{"compound": "tetragonal AuCu2SiS4", "space_group": "No. 121", "method": "rev-vdW-DF2", "density of states N(E) averaged over approximately EF ± 0.2 eV [states/eV per atom]": 0.672}
{"compound": "HfMoVN3", "space_group": "Imm2", "method": "DFT-PBEsol", "density of states N(E) averaged over approximately EF ± 0.2 eV [states/eV per atom]": 0.572}